First-principles data

1. NH2 on partially silylated alpha-cristobalite SiO2(101) with 2.4 OSiMe3 and 2.4 OH per nm², coverage 0.61 per nm², intact: r²SCAN+rVV10 (remark: one of several forms of this termination; at best metastable, as a reacted form is lower in r2SCAN+rVV10) deformation energy of the surface 0.15 eV, deformation energy of the adsorbate 0.01 eV, interaction energy of the deformed adsorbate and surface -0.80 eV, nonlocal dispersion term of the adsorption energy -0.15 eV, zero-point energy change on adsorption 0.10 eV, highest harmonic wavenumber of the adsorbate 3486 cm-1
2. reaction Ti(N(CH3)2)2* + H* → Ti(N(CH3)2)* + HN(CH3)2* on N/Ti-terminated TiN(100): harmonic transition-state theory on rev-vdW-DF2 (remark: this method missed its lab check on barriers; the saddle is only one stage's, and another may be higher; DFT didn't follow the whole path) log10 of the forward rate constant in s⁻¹ (200 °C, per site at unit coverages) -5.6, log10 of the forward rate constant in s⁻¹ (300 °C, per site at unit coverages) -2.3, log10 of the forward rate constant in s⁻¹ (400 °C, per site at unit coverages) 0.1, log10 of the backward rate constant in s⁻¹ (300 °C, per site at unit coverages) 8.3
3. VO(NH2)2⁻(g) → VO(NH2)(g) + NH2⁻(g): ωB97M-V//ωB97X-D3(BJ) (remark: not checked against measurements; unsure, as CCSD(T) disagrees) dissociation energy at 0 K 4.21 eV
4. dissociative electron attachment to gas-phase TeF3 yielding TeF2⁻ + F: PBE0-D3(BJ)//ωB97X-D3(BJ) (remark: not checked against measurements) thermochemical threshold energy at 0 K 0.95 eV
5. ZrO2 (Pca2₁) doped with Ce at 6.25% of the cation sublattice, (111) film at +2% biaxial strain, one quasi-random Zr30Ce2O64 cell, uniform polarization reversal with oxygen crossing the cation planes, through Pbcm: r²SCAN+rVV10 volume per cation site (at the transition state) 34.54 Å³, computed band gap (at the transition state) 2.29 eV
6. surface reaction SiIN(C(CH3)(NCH3))(CH3)(ads) → SiN(C(CH3)(NCH3))(CH3)(ads) + I(ads) on δ-Ni2Si(100) (Ni termination, b < a < c setting): harmonic transition-state theory on RPBE//rev-vdW-DF2 (remark: the surface itself rearranges) log10 of the backward rate constant in s⁻¹ (300 °C, per site at unit coverages) 3.7
7. adsorbed AlH2Cl on Al-terminated Al3Ta(110): detailed balance with unit sticking on optB88-vdW//rev-vdW-DF2 (remark: the same calculation in rev-vdW-DF2 missed its lab check on binding energies) log10 of the desorption rate constant in s⁻¹ (200 °C) -4.0, log10 of the desorption rate constant in s⁻¹ (300 °C) -0.4, log10 of the desorption rate constant in s⁻¹ (400 °C) 2.2
8. Mo(NH2)F5* dissociation to Mo(NH2)F4* and F* on the Mo/N termination of β-Mo2N(001): RPBE//rev-vdW-DF2 (remark: this method puts whole depositions too far uphill) reaction energy (each species adsorbed separately) -2.11 eV
9. clean (110) facet of Mo, reaction Hf(NMe2)4 → C8H23HfN4* + H* (by C-H scission; Hf(NMe2)4 = tetrakis(dimethylamido)hafnium) at a full inhibitor layer of butanal (bound by butanal → C4H7O* + ½ H2; 5.9 per nm²), less one molecule per cell,, 1.54 nm² cell: r²SCAN+rVV10 (remark: not checked against measurements; a product has no bond to the surface, and might desorb) reaction energy (from the separated reactants to the adsorbed products) 0.29 eV
10. NH3/fluorinated β-Ga2O3(010) (F_t 2.9 nm⁻², F_br 8.7 nm⁻²), coverage 0.73 per nm², intact: rev-vdW-DF2//r²SCAN+rVV10 (remark: not checked against measurements; the surface is metastable, as it has a lower form; a bond of the surface opens) adsorption energy (negative if bound) -1.99 eV
11. interstitial O atom in the vicinity of the SiO2/Si3N4 interface, 0.5 Å into the amorphous Si3N4 from interface 1, bonded to 2 Si at charge +1, bonded to 2 Si at charge -2: HSE (remark: one site in one model; the glass itself may hold the carrier; this method missed its lab check) vertical level above valence band of amorphous Si3N4 (charge +1 to 0) 1.36 eV, relaxation energy after the vertical transition (charge +1 to 0) 1.07 eV, vertical level above valence band of amorphous Si3N4 (charge 0 to +1) -0.29 eV, relaxation energy after the vertical transition (charge 0 to +1) 0.58 eV, mass-weighted displacement ΔQ between the charge states (+1/0) 1.8 amu^½ Å
12. single gas-phase pair of neutral Ca atoms, lowest electronic state found: scalar-relativistic r²SCAN energy of the next electron configuration found above the lowest (3.25 Å apart) 0.20 eV, energy of the next electron configuration found above the lowest (3.5 Å apart) 0.09 eV, energy of the next electron configuration found above the lowest (3.75 Å apart) 0.34 eV
13. cyclo[CCCHCHCHCH] adsorbed on Ru/Si-terminated CsCl-type RuSi(110): rev-vdW-DF2 (remark: this method missed its lab check) formation energy (against CH4(g) and H2(g)) 6.98 eV
14. Co/Si-terminated B20 CoSi(100) with a flat, clean surface, cut with its top layer 1.32 Å above the next (Co/Si) layer, primitive surface cell: r²SCAN + Boltzmann transport (remark: this method missed its lab check on pure metals; leaves out conduction by topological surface states) diffuseness 1 - p of electron scattering (share of drift momentum lost, 0 if specular) 0.162, added resistivity times thickness per surface of a thick film (averaged over current directions) 33.14 μΩ cm nm, added resistivity times thickness per surface of a thick film (current along the less resistive of two perpendicular surface axes) 32.54 μΩ cm nm, added resistivity times thickness per surface of a thick film (current along the more resistive of two perpendicular surface axes) 33.75 μΩ cm nm, diffuseness 1 - p of electron scattering (share of drift momentum lost, 0 if specular) (before relaxation) 0.168, added resistivity times thickness per surface of a thick film (if it were fully diffuse) 204.40 μΩ cm nm
15. clean (0001) facet of Ru, reaction HfCp2Cl2 → Hf(C5H5)2Cl* + Cl* (HfCp2Cl2 = dichlorobis(cyclopentadienyl)hafnium) at a full inhibitor layer of bis(dimethylamino)dimethylsilane (bound by SiMe2(NMe2)2 → SiC6H17N2* + ½ H2; 1.9 per nm²), 1.57 nm² cell: optB88-vdW//r²SCAN+rVV10 (remark: not checked against measurements; a product has no bond to the surface, and might desorb; the inhibitors move aside, over an unknown barrier) reaction energy (from the separated reactants to the adsorbed products) 0.37 eV
16. oxygen vacancy near the a-Al2O3/a-InGaZn4O7 interface, 0.2 Å into the amorphous Al2O3 from interface 1, at a site bonded to 1 Al + 1 Ga + 2 Zn: HSE (remark: one site in one model) net spin moment (charge state +1) 1 μB, shortest distance across the vacancy, Zn-Zn (charge state +1) 2.69 Å, largest Hirshfeld spin of one atom, on Zn (charge state +1) 0.26 μB
17. a-HfO2 (6.7 F/nm²), N atom (bonded to 2 C, and to Hf of the surface) of intact adsorbed pyridine, coverage 0.84 per nm²: r²SCAN on r²SCAN+rVV10 geometries (remark: one small patch, and a learned potential made the glass; the surface is metastable, as it has a lower form) Bader charge of N (ground state) -1.36 e, Bader charge of N (with the core hole, counting its charge) -1.21 e, adsorbate's gain of Bader electrons with the core hole (which overstates the charge transfer) 0.15
18. ZnTe (F-43m), Ge on Zn's site, in the growth that favours it most, with chemical potentials relative to the elements of 0 eV for Ge and -0.93 eV for Zn: r²SCAN+rVV10 with HSE06 band edges (remark: not checked against measurements) formation energy with Fermi level at valence band top (charge +2) -0.08 eV, formation energy with Fermi level at valence band top (charge +1) 0.33 eV, formation energy with Fermi level at valence band top (charge 0) 1.19 eV, formation energy with Fermi level at valence band top (charge -1) 3.53 eV, formation energy with Fermi level at valence band top (charge -2) 5.70 eV, formation energy with Fermi level in mid gap 1.19 eV
19. La_Mo defect in a free-standing 2H-MoS2 monolayer: HSE (remark: such values missed their lab check) transition level above valence band (0/-1) 1.11 eV, transition level below conduction band (0/-1) 1.12 eV, transition level relative to the vacuum level (0/-1) -5.27 eV, transition level above valence band (-1/-2) 2.02 eV, transition level below conduction band (-1/-2) 0.21 eV, transition level relative to the vacuum level (-1/-2) -4.36 eV
20. gaseous GeH2(NMe2)⁺, singlet, cation of: (dimethylamido)dihydridogermanium: ωB97X-D3(BJ) Ge-H distance (center to ligand) 1.512 Å, Ge-N distance 1.730 Å, H-Ge-H angle 126 degrees, H-Ge-N angle 117 degrees
21. calcium and tantalum co-doped zinc blende GaN, 33.3 at.% Ca and 16.7 at.% Ta on the cation sublattice, stress-free, one quasi-random Ga24Ca16Ta8N48 cell: GGA-PBEsol (remark: not checked against measurements) lattice constant a 4.794 Å
22. tritantalum pentanitride (Cmcm), silicon dopant on a nitrogen site (Si_N), on the 8f site with 4 Ta neighbours at a mean 2.12 Å, with the pure elements as reservoirs: rev-vdW-DF2 with HSE06 band edges (remark: a lower state may be missing; an unsure finite-size correction; not checked against measurements) formation energy with Fermi level in mid gap 0.01 eV, most stable charge with Fermi level in mid gap 7 e
23. gaseous MoI3⁺, triplet, cation of: molybdenum triiodide: B2GP-PLYP-D3(BJ)//ωB97X-D3(BJ) (remark: the singlet is spin-contaminated, so the true gap may differ much) electronic energy of the singlet relative to the triplet 0.23 eV
24. amorphous InGaZnO4 cooled from the melt at 3 K/ps, O atom (bonded to 2 In, 1 Ga and 1 Zn; 3.01 Å from the defect) at an O vacancy (charge 0; the missing O was bonded to 2 In and 1 Ga; nearest metals Ga at 1.6 Å, In at 1.8 Å, In at 2.4 Å, Ga at 3.3 Å and Zn at 3.4 Å): r²SCAN (remark: not checked against measurements; a learned potential made the glass; with the core hole its sign may differ) initial-state O 1s binding-energy shift (relative to its element's mean in the defect-free film) -0.04 eV, initial-state O 1s binding-energy shift (relative to the same atom without the defect) -0.10 eV